| Crystal | Symmetry | Theory | Minimum interatomic distance [Å] |
|---|---|---|---|
| Zn2Sn2GeO8 | C2/m | GGA-PBEsol | 1.880 |